First-principles data

Crystal, Space group, System, Functional, "Near-Fermi-level density of states (DOS, window half-width ≈ 0.2 eV) [states/eV per atom]", Polycrystalline shear modulus in the Voigt-Reuss-Hill approximation [GPa], Young's modulus (Voigt–Reuss–Hill average) [GPa], Elastic stiffness constant C11 [GPa], Elastic stiffness constant C12 [GPa], Elastic stiffness constant C44 [GPa]
AgPd₄Sn, F4̄3m, lattice parameters set to AgCu₄Sn values, DFT-r2SCAN, 0.486, 71.35, 200.2, 413.8, 308.9, 87.65